The (0001) surface plane of Pt2Ga2Al (No. 164) (10.3 Å film) was studied in r2SCAN, where its density of states within about 0.2 eV of the Fermi level equals 0.187 states/eV per atom.

Ca2Rh (No. 140) was studied in r2SCAN+SOC, where its density of states within about 0.2 eV of the Fermi level equals 0.557 states/eV per atom.

The (110) surface plane of Mg2ZnN2 (No. 139) (11.1 Å film) was studied in r2SCAN, where its electron affinity equals 3.23 eV.

Within PBEsol, the (100) surface plane of K2SnBr4 (No. 12) (12.4 Å film) is found to have an electron affinity of 3.43 eV.

Within r2SCAN+D4, In2S2Se (No. 166) is found to have an electron effective mass of 0.25 electron masses.

Within N12, In on the Mg site (In_{Mg}) in Mg2Ga5 (No. 139) (1 in 12) is found to have a density of states within about 0.4 eV of the Fermi level of 0.291 states/eV per atom.

NaLi2Ca6N3Se3 (No. 12) was studied in PET-OMAD-S (machine-learned potential), where its transverse speed of sound in a polycrystal equals 3.817 km/s and its elastic Debye temperature equals 472.4 K.

Within r2SCAN, BaAuSn (No. 187) (remark: doubtful: it relaxed to a cell whose proportions differ from the given one's by over 8%) is found to have an elastic Debye temperature of 141.3 K.

In on the Cd site (In_{Cd}) (site 4 of 4) in ordered Cd0.5Zn0.5O (No. 8) (1 in 8) was studied in SG4, where its substitution energy equals -1.00 eV.

A neutral vacancy on the In sublattice (V_{In}) in Mg6In2N (No. 225) (72-atom cell) was studied in PBEsol, where its density of states within about 0.4 eV of the Fermi level equals 0.385 states/eV per atom.

Within EAM (force field), the (110) surface plane of NiAl5 (No. 123) (5.9 Å film) is found to have a surface energy of 1.19 J/m².

Within r2SCAN, a neutral native B interstitial (B_{i}) in CrBO4 (No. 82) (30-atom cell) (remark: doubtful) is found to have a theoretical widest gap near the Fermi level of 0.505 eV.

The (10-10) surface plane of Sc2Ir3Ga (No. 164) (7.6 Å film) was studied in rev-vdW-DF2 (remark: doubtful: it includes the strain energy of another functional's geometry), where its surface energy equals 2.34 J/m².

Within PBEsol, neutral Ni on the Cr site (Ni_{Cr}) in Cr4NiGaS8 (No. 216) (28-atom cell) is found to have a density of states within about 0.4 eV of the Fermi level of 0.494 states/eV per atom, a spin polarisation near the Fermi level of 40.34 %, a net spin moment of the cell of 18.69 μB and a largest spin moment on one atom of 2.601 μB.

Within HSEsol+SOC, the (010) surface of LuBiO4 (C2/c) (16.4 Å film) is found to have a theoretical smallest direct gap of 2.418 eV.

A (11-20) slab of Ta4SnC2P (about 8 Å thick (on the ordered crystal's own axes), with Ge for the outermost Sn) was studied in HSE03, where its theoretical band gap equals 0.00 eV.